{"compound": "AgBi5Se8", "space_group": "F-43m", "method": "r²SCAN+rVV10", "pressure derivative of the band gap [meV/GPa]": -8.3, "computed band-gap deformation potential dE_g/d ln V [eV]": 0.43, "computed aV (lowest direct gap) [eV]": 0.12, "bulk modulus [GPa]": 51.5}
{"compound": "monoclinic AuSb(PO4)2", "space_group": "C2/m", "method": "r2SCAN meta-GGA", "pressure derivative of the band gap [meV/GPa]": -70.4, "computed band-gap deformation potential dE_g/d ln V [eV]": 1.68, "computed aV (lowest direct gap) [eV]": 0.02, "bulk modulus [GPa]": 23.9}
{"compound": "trigonal mercury cadmium selenide (HgCd4Se5)", "space_group": "P3m1", "method": "r²SCAN+rVV10", "pressure derivative of the band gap [meV/GPa]": 32.5, "computed band-gap deformation potential dE_g/d ln V [eV]": -1.75, "computed aV (lowest direct gap) [eV]": -1.75, "bulk modulus [GPa]": 53.8}
{"compound": "Y4CoSe3", "space_group": "P2/c", "method": "r2SCAN meta-GGA", "pressure derivative of the band gap [meV/GPa]": -35.9, "computed band-gap deformation potential dE_g/d ln V [eV]": 2.47, "computed aV (lowest direct gap) [eV]": 2.09, "log-log slope of magnetic moment versus volume": 1.53, "bulk modulus [GPa]": 68.7}
{"compound": "rhombohedral barium zincate (BaZnO2)", "space_group": "R-3m", "method": "r2SCAN meta-GGA", "pressure derivative of the band gap [meV/GPa]": 19.9, "computed band-gap deformation potential dE_g/d ln V [eV]": -1.00, "computed aV (lowest direct gap) [eV]": -2.21, "bulk modulus [GPa]": 50.2}
{"compound": "monoclinic barium tin oxide (Ba2Sn3O8)", "space_group": "C2/m", "method": "r2SCAN meta-GGA", "pressure derivative of the band gap [meV/GPa]": 41.7, "computed band-gap deformation potential dE_g/d ln V [eV]": -4.36, "computed aV (lowest direct gap) [eV]": -6.10, "bulk modulus [GPa]": 104}
{"compound": "monoclinic barium calcium platinum oxide (BaCaPtO3)", "space_group": "C2/m", "method": "r2SCAN meta-GGA", "pressure derivative of the band gap [meV/GPa]": 8.5, "computed band-gap deformation potential dE_g/d ln V [eV]": -0.88, "computed aV (lowest direct gap) [eV]": 0.81, "bulk modulus [GPa]": 104}
{"compound": "tetragonal TaCl4F", "space_group": "I-4", "method": "r²SCAN+rVV10", "pressure derivative of the band gap [meV/GPa]": -46.5, "computed band-gap deformation potential dE_g/d ln V [eV]": 0.51, "computed aV (lowest direct gap) [eV]": 0.50, "bulk modulus [GPa]": 11.1}
{"compound": "orthorhombic barium calcium vanadium oxide (BaCaV2O7)", "space_group": "Pnma", "method": "r2SCAN meta-GGA", "pressure derivative of the band gap [meV/GPa]": 2.1, "computed band-gap deformation potential dE_g/d ln V [eV]": -0.11, "computed aV (lowest direct gap) [eV]": -0.24, "bulk modulus [GPa]": 54.0}
{"compound": "monoclinic K2Mn3V2O8(OH)2", "space_group": "C2/m", "method": "r²SCAN+U", "pressure derivative of the band gap [meV/GPa]": -56.0, "computed band-gap deformation potential dE_g/d ln V [eV]": 3.63, "computed aV (lowest direct gap) [eV]": 3.53, "log-log slope of magnetic moment versus volume": 0.09, "bulk modulus [GPa]": 64.9}
{"compound": "triclinic BaAu2SnSe3S", "space_group": "P1", "method": "r²SCAN+rVV10", "pressure derivative of the band gap [meV/GPa]": -146, "computed band-gap deformation potential dE_g/d ln V [eV]": 4.57, "computed aV (lowest direct gap) [eV]": 4.69, "bulk modulus [GPa]": 31.3}
{"compound": "orthorhombic barium yttrium magnesium oxide (BaY2MgO5)", "space_group": "Immm", "method": "r2SCAN meta-GGA", "pressure derivative of the band gap [meV/GPa]": -3.5, "computed band-gap deformation potential dE_g/d ln V [eV]": 0.48, "computed aV (lowest direct gap) [eV]": 0.55, "bulk modulus [GPa]": 137}